DFT results

TaNiAu in C2/m by DFT-r2SCAN → formation energy from the elements -0.18 eV atom⁻¹
Ba₂LaF₈ in Immm by DFT-r2SCAN → perceptual lightness L* 21, CIE 1976 a* coordinate 5, CIELAB yellow-blue coordinate b* 0.00, chroma C* 5
K₂HAsO₄·6H₂O in Cc by r2SCAN shifted to the HSE06 gap → threshold energy for direct absorption of 1 per micrometer 6.91 eV, calculated absorption threshold measured from the band-gap energy 0.61 eV, threshold energy for direct absorption of 10 per micrometer 7.45 eV, absorption coefficient at 589 nm from direct transitions 0.00 per μm, photovoltaic efficiency limit of a 0.5 μm film from direct optical transitions 0.0 %
RbCuCdS₂ in Cmme by r2SCAN+rVV10 → conduction-band density-of-states effective mass 0.42 m0, effective density of states in the conduction band at room temperature 7e+18 cm^-3, energy separation to the next conduction band 0.27 eV, m_h 1.5 m0, hole density-of-states effective mass 1.5 m0, effective DOS N_v (T = 300 K) 4.6e+19 cm^-3
MnNi₆Zn₃ in P2₁/m by DFT-r2SCAN → product of resistivity and electron mean free path along the least favourable axis 15.9 ×10⁻¹⁶ Ω m², current spin polarisation P 69 %
CoIr₃ in Pmm2 by DFT-r2SCAN → shear modulus G 153 GPa, Young's modulus E 396 GPa, Poisson ratio (ν) 0.30, density 19.4 g/cm³, bulk modulus under hydrostatic loading 325 GPa, A^U 0.28
CsV₃[BP₂O₈(OH)₂]₂·2H₂O in C2/m by r2SCAN+U shifted to the HSE06 gap → threshold energy for direct absorption of 1 per micrometer 2.97 eV, calculated absorption threshold measured from the band-gap energy 0.02 eV, threshold energy for direct absorption of 10 per micrometer 5.53 eV, absorption coefficient at 589 nm from direct transitions 0.00 per μm, photovoltaic efficiency limit of a 0.5 μm film from direct optical transitions 2.2 %
BiCd(BF₄)F₆ in P2₁/c by DFT-r2SCAN → hole effective mass along b 19 m0, c-axis hole effective mass 21 m0
Gd₆Mg₂₃C in Fm-3m by DFT-r2SCAN → formation energy from the elements -0.11 eV atom⁻¹
Y3Co2Sn3 in Cmcm by DFT-r2SCAN → maximum integrated spin magnetization within an atomic sphere 1.48 μB, energy by which the best altermagnetic configuration is favored over the best non-altermagnetic one -65 meV per magnetic atom
C₁₀H₂₄Mn₂O₁₄ in P-1 by r2SCAN+rVV10 → Θ_CW -5.8 K
WFeB in P-62m by DFT-r2SCAN → N(E_F) 0.36 per eV per atom